According to HSE06, the (100) surface of marcasite-type NiSe2 (Pnnm) (12.1 Å film) has a computed band gap of 0.00 eV.
At the MS-B86bl level, GaGeLaPd2 (P4/nmm, tetragonal) shows a density of states within about 0.4 eV of the Fermi level of 0.652 states/eV per atom.
At the r2SCAN level, a Ba2FeO6Sr(100) slab (I4/m, tetragonal) (11.8 Å slab) shows an electron affinity of 3.68 eV.
According to HSE12s, a C4Ti2VW(11-20) slab (R3m, rhombohedral) (6.0 Å slab) has a density of states within about 0.2 eV of the Fermi level of 0.301 states/eV per atom.
At the LDA level, a BaBiCu(110) slab (I41md, tetragonal) (5.0 Å slab) shows an electron affinity of 2.98 eV.
According to r²SCAN-L, a neutral Li vacancy in Li3SrNb4O12 (Im-3) (40-atom cell) has a density of states within about 0.4 eV of the Fermi level of 0.120 states/eV per atom.
At the PBEsol level, a NbO3Sr(100) slab (Pnma, orthorhombic) (11.3 Å slab) shows a work function of 2.84 eV.
Experiment gives Pd2Si (P-62m) a band gap of 0 eV (a metal, no gap). At the PBEsol level, Pd2Si (P4/nmm) shows a computed band gap of 0.00 eV.
At the r2SCAN level, Au2GaPdSc4 (R-3m, rhombohedral) shows a lattice constant a of 4.748 Å and a lattice constant c of 23.22 Å.
At the PBEsol level, CrSe4TiV (P1, triclinic) (remark: doubtful: it relaxed to a cell whose proportions differ from the given one's by over 8%) shows a density of states within about 0.4 eV of the Fermi level of 0.637 states/eV per atom, a spin polarisation near the Fermi level of 8.17 % and a largest spin moment on one atom of 2.062 μB.
At the r²SCAN+rVV10 level, a neutral Bi interstitial in AsBiCa2 (P4/mmm, tetragonal) (32-atom simulation cell, with respect to the elemental phases) (remark: doubtful) shows a formation energy of 2.39 eV.
At the PBEsol level, Zr2ZnIn (I4/mmm) shows a volume of 19.6 Å³/atom.
According to HSE12s, a GaRu5Ti4(110) slab (P4/mmm, tetragonal) (4.3 Å slab) has a work function of 4.52 eV.
According to mBEEF, an AgMgPtZr(110) slab (F-43m, cubic) (4.6 Å slab) has a work function of 4.15 eV.
According to LDA, substitutional Cd on the Ga site (site 7 of 7) in As3Ga7P2Sb2 (P1, triclinic) (substitution level 1/14) (remark: doubtful) has a net spin moment of the cell of 0.069 μB and a largest spin moment on one atom of 0.011 μB.
At the PBEsol level, the (10-10) surface of Rb2LiTiCl6 (P-3m1) (12.1 Å film) shows a net magnetic moment of 0.10 μB/atom.